According to r²SCAN+rVV10 with HSE06 band edges, interstitial Ti in zinc-blende CdTe (F-43m) (in the growth that favours it most, with chemical potentials relative to the elements of -0.69 eV for Ti) (remark: a lower state may be missing; not checked against measurements) has an E_f(q = +2, E_F = E_VBM) of -0.09 eV, an E_f(q = +1, E_F = E_VBM) of 0.91 eV and an energy of defect formation with the Fermi level at the gap centre of 1.49 eV.
According to r²SCAN+rVV10 with HSE06 band edges + a hydrogenic model with r²SCAN's band mass, Sr_Sb in BiSbTe₃ (P2/m) (ordered alloy, under the most favorable growth conditions for the defect, Δμ_Sr = -4.04 eV and Δμ_Sb = -0.33 eV relative to the elemental phases) (remark: an unsure finite-size correction; not checked against measurements) has an E_f(q = 0, E_F = E_VBM) of 0.73 eV.